Simulation summary

| Formula | System | Method | Remark | Result |
|---|---|---|---|---|
| a free-standing (101) film of 8 cation layers cut from polar orthorhombic (Pca21) Hf0.5Zr0.5O2 | polar axis c, Hf and Zr in alternate planes, 1×2 cell, with 3 × (F⁻ added on the positive face and O replaced by F on the negative face) per 74 Å² cell | r2SCAN+rVV10 | not checked against measurements | polar displacement at the film center normalized to the bulk value (along the bulk polar direction) 147 %; magnitude of the in-plane cation–anion polar displacement at the film center 0.288 Å; polar shift of the cation sublattice against the anion sublattice at the slab center, toward the positive face 0.312 Å |
| Pmn21-HfO₂ (polar orthorhombic) as a freestanding (110) slab 5 cation layers thick | indexed on a 3.4 × 5.1 × 3.8 Å cell, at +1.5% biaxial strain, bare | r2SCAN+rVV10 | not checked against measurements | polar displacement at the film center normalized to the bulk value (along the bulk polar direction) 102 %; magnitude of the in-plane cation–anion polar displacement at the film center 0.336 Å; magnitude of the out-of-plane cation off-centering relative to the anions at the slab center 0.000 Å |
| Pca2_1 ZrO₂ (101) slab in vacuum (8 cation layers) | polar axis c, with 1 × (Cl⁻ added on the positive face and H⁺ added on the negative face) per 37 Å² cell | r2SCAN+rVV10 | not checked against measurements | polar displacement at the film center normalized to the bulk value (along the bulk polar direction) 109 %; magnitude of the in-plane cation–anion polar displacement at the film center 0.218 Å; polar shift of the cation sublattice against the anion sublattice at the slab center, toward the positive face 0.229 Å |